{"compound": "F-substituted hydroxylated α-Al2O3(0001), initially 15.3 bridging OH per nm², with 5.1 per nm² of them replaced by F", "system": "1.37 nm² surface cell", "method": "HSE06//r2SCAN+rVV10", "change in the vacuum level from the unmodified surface, with potentials aligned deep in the slab [eV]": 1.20}
{"compound": "non-crystalline InGaZnO4", "system": "O atom (bonded to 1 In, 1 Ga and 1 Zn at 1.80 to 2.06 Å), melt-quench model no. 3, without defects", "method": "HSE06 on r2SCAN geometries", "remark": "such values missed their lab check; a learned potential made the glass", "oxygen-17 quadrupolar coupling C_Q [MHz]": 5.77}
{"compound": "amorphous Ga-Zn mixed oxide with a molar Ga-to-Zn ratio of 5:1", "system": "O atom (bonded to 3 Ga at 1.86 to 2.07 Å), melt-quench model no. 1, without defects", "method": "r²SCAN", "remark": "such values missed their lab check; a learned potential made the glass", "oxygen-17 quadrupolar coupling C_Q [MHz]": -4.66, "EFG asymmetry parameter η": 0.69}
{"compound": "MoI3 adsorbed on Si-terminated hexagonal MoSi2(10-11)", "method": "r2SCAN+rVV10//rev-vdW-DF2", "remark": "the same calculation in rev-vdW-DF2 missed its lab check on binding energies; the surface itself rearranges; some starts fell apart, so it may be short-lived", "harmonic free energy of adsorption at 10 Pa and 200 °C [eV]": -2.88, "harmonic free energy of adsorption at 10 Pa and 300 °C [eV]": -2.58, "harmonic free energy of adsorption at 10 Pa and 400 °C [eV]": -2.28}
{"compound": "SiO2/GaN(1-100) interface with a nearby nitrogen vacancy", "system": "1.8 Å deep in GaN, measured from interface 2, 4-fold coordinated by Ga", "method": "HSE", "remark": "one site in one model; a metastable level; this method missed its lab check", "vertical charge transition level above the GaN VBM (charge 0 → -1) [eV]": 3.99, "lattice relaxation energy following the vertical 0 → -1 transition [eV]": 0.86, "vertical charge transition level above the GaN VBM (charge -1 → 0) [eV]": 2.31, "lattice relaxation energy following the vertical -1 → 0 transition [eV]": 0.82, "1D configuration coordinate offset ΔQ, charge states 0/-1 [amu^½ Å]": 3.6}
{"compound": "the gas-phase dissociative electron attachment e⁻ + SnF2Br → SnF2⁻ + Br", "method": "CCSD(T)//ωB97X-D3(BJ)", "remark": "not checked against measurements", "Eth (thermochemical, 0 K) [eV]": -0.06}
{"compound": "rutile-type TiO2 with 1 Ge substituted for Ti per 8 formula units", "system": "coherent (110) epitaxy on RuO2, film symmetry Cm, indexed on the ideal rutile cell with a ≤ b", "method": "LDA", "remark": "not checked against measurements; for one orientation of the dopants", "a [Å]": 4.446, "length of lattice vector b [Å]": 4.446, "unit cell parameter c [Å]": 3.077, "volume per formula unit [Å³]": 30.41, "maximum deviation of the cell angles from 90° [°]": 0.5}
{"compound": "vapor-phase conversion of NbBr5 and Si2H6 into NbHBr4 and SiH3SiH2Br by exchange of ligands", "method": "transition-state theory with Eckart tunneling on PW6B95-D3(BJ)//ωB97X-D3(BJ)", "remark": "not checked against measurements", "log₁₀[k∞(100 °C)/(cm³ molec⁻¹ s⁻¹)]": -22.3, "log₁₀[k∞(200 °C)/(cm³ molec⁻¹ s⁻¹)]": -20.7, "log₁₀[k∞(300 °C)/(cm³ molec⁻¹ s⁻¹)]": -19.6, "log₁₀[k∞(400 °C)/(cm³ molec⁻¹ s⁻¹)]": -18.9}
{"compound": "hafnia", "space_group": "Pca21, no. 29", "system": "F-H pair (F_O–H_i), defect charge 0, O site with CN = 3, C1 point symmetry", "method": "r²SCAN", "d_min(H–Hf) at the defect [Å]": 1.957, "fluorine–hydrogen bond distance in the defect center [Å]": 2.038, "net spin magnetic moment [μ_B]": 0}
{"compound": "hcp ruthenium", "space_group": "P63/mmc, no. 194", "system": "W substitutional (W_Ru)", "method": "RPBE", "remark": "the same calculation in PBEsol missed its lab check", "lowest eigenvalue of the elastic dipole tensor (positive for lattice expansion) [eV]": 4.0, "intermediate eigenvalue of the elastic dipole tensor (positive for lattice expansion) [eV]": 4.0, "P1 (elastic dipole principal values ordered P1 ≥ P2 ≥ P3, positive for dilatation of the crystal) [eV]": 5.0}
{"compound": "the gas-phase dissociation Mo(C4H6)(CO) → Mo(C4H6) + CO", "system": "ligand: butadiene", "method": "ωB97M-V//ωB97X-D3(BJ)", "remark": "not checked against measurements; a ground state's spin is unsure", "BDE at 0 K [eV]": 1.95}
{"compound": "MoP", "space_group": "P-6m2", "system": "free-standing 0.84 nm thick (10-10) film, 6 atomic layers, unlike faces with the top one P-terminated, with 9.7 F atoms/nm² adsorbed in an ordered layer on the top face, 300 K, current along [0001]", "method": "r²SCAN", "remark": "not checked against measurements", "ballistic conductance per unit width G/W [G₀/nm]": 7.95, "ballistic conductance per unit cross-sectional area [×10¹⁵ S/m²]": 0.733, "ballistic conductance per area normalized to the bulk value": 0.998, "conductivity relative to bulk at the same constant relaxation time": 0.525, "ballistic conductance ratio G/G_clean (same crystallographic direction)": 0.979}
{"compound": "zinc-blende Si0.5Ge0.5", "space_group": "F-43m, no. 216", "system": "vacancy-F pair (V_Si–F_i), alloy with ordered site occupancy, spin-only moment 2 μ_B at charge state -1, 1 μ_B at charge state -2", "method": "HISS", "remark": "the same atoms are lower as another defect; the spin is unsure; such barriers missed their lab check, and real ones can be far lower", "classical thermal barrier for electron capture from the 1D configuration-coordinate model, starting charge state -1 [eV]": 0.04, "nonradiative electron capture barrier in the Marcus approximation, charge state -1 before capture [eV]": 0.03, "activation barrier for capture of a hole at charge -2, Marcus model [eV]": 1.40}
{"compound": "oxygen interstitial (O_i) in amorphous In-Ga oxide with In:Ga = 1:1", "system": "O_a–O_b peroxo species when q = 0, r(O_a–Ga) = 1.92 Å, r(O_a–In) = 2.27 Å, r(O_b–Ga) = 1.91, 2.05 Å", "method": "HSE", "remark": "a learned potential made the glass; not checked against measurements, and a related check on crystals missed; a single hole may be bound too weakly; one site in one model", "transition level ε(0/-) measured down from the CBM [eV]": 0.19, "transition level ε(-/2-) measured down from the CBM [eV]": 1.11, "transition level ε(0/-) measured from the VBM [eV]": 2.45, "transition level ε(-/2-) measured from the VBM [eV]": 1.52}
{"compound": "molybdenum", "space_group": "Im-3m, no. 229", "system": "under (123)[11-1] shear, all other stress components relaxed", "method": "RPBE", "Cauchy shear stress τ under 21% shear deformation [GPa]": 16.3, "Cauchy shear stress τ under 24.5% shear deformation [GPa]": 16.6, "Cauchy shear stress τ under 26.2% shear deformation [GPa]": 16.4, "Cauchy shear stress τ under 28% shear deformation [GPa]": 15.6}
{"compound": "[SiO2(OH)2]²⁻ anion in water", "system": "tetrahedrally coordinated, S = 0 state", "method": "B3LYP-D4/C-PCM with 12 explicit outer waters", "d_avg(Si=O) [Å]": 1.610, "mean Si–O(hydroxo) distance [Å]": 1.679, "average number of solute–outer water hydrogen bonds with the solute as donor": 2, "average hydrogen-bond number ⟨NHB⟩ (donor: outer waters, acceptor: solute)": 8}